First-principles data

Q: What does rev-vdW-DF2//r2SCAN+rVV10 give for H2O adsorbed on hydroxylated monoclinic HfO2(-111), with 2.3 terminal OH, 2.3 bridging OH and 2.3 H2O per nm² (coverage 0.76 per nm², intact) (remark: not checked against measurements)?
A: The adsorption energy (negative if bound) is -0.92 eV.

Task: estimate the ωB97M-V//r2SCAN+rVV10 result for B(OiPr)3 adsorbed on α-cristobalite SiO2(101) with 4.9 single silanols per nm² (coverage 0.61 per nm², intact) (remark: the same calculation in r2SCAN+rVV10 missed its lab check).
Answer: adsorption energy (negative if bound) -1.00 eV

Q: What does rev-vdW-DF2//r2SCAN+rVV10 give for atomic Cl adsorbed on bare Si(111), with adatoms and rest atoms (2×2) (coverage 0.65 per nm²) (remark: the same calculation in r2SCAN+rVV10 missed its lab check; the gap nearly closes, so it's sensitive to the cell and method)?
A: The adsorption energy (negative if bound) is -3.87 eV and the adsorption energy referenced to half a gas-phase Cl2 molecule is -2.46 eV.

Q: What does r2SCAN+rVV10 give for 4-methylamino-3-penten-2-one adsorbed on hydroxylated α-Al2O3(0001), with 15.3 bridging OH per nm² (coverage 0.73 per nm², intact) (remark: not checked against measurements)?
A: The adsorption energy (negative if bound) is -1.00 eV.